{"formula": "tetragonal USiS", "sg": "P4/nmm, #129", "case": "(001) biaxial strain, ε∥ = +2.4%, ε⊥ = 0", "xc": "TM", "DOS near EF (about ±0.2 eV) [states/eV per atom]": 1.269, "spin polarization P close to the Fermi level [%]": 71.35, "maximum spin magnetic moment on a single atom [μB]": 1.800, "energy relative to the unstrained structure [meV/atom]": 20.32, "average in-plane stress (tensile positive) [GPa]": 6.903}